1. PdSe2I6 (space group P-1): DD-r2SCANH with spin-orbit coupling theoretical band gap 0.95 eV
2. Cu2TcI6 (space group R-3): r2SCAN theoretical band gap 0.53 eV
3. NbBO4 (space group I4_1/amd): r2SCAN+rVV10 theoretical band gap 3.16 eV
4. ErMn2Ge2 (space group I4/mmm): r2SCAN (remark: 4f levels left out) theoretical band gap 0.00 eV
5. K2Zn3F8 (space group C2/m): HSE06 theoretical band gap 6.68 eV
6. MgV2O4 (space group I4_1/a): r2SCAN+U theoretical band gap 1.42 eV
7. AuAsS (space group Pca2_1): HSE06 theoretical band gap 0.72 eV
8. kyawthuite (BiSbO4): HSE06 theoretical band gap 4.29 eV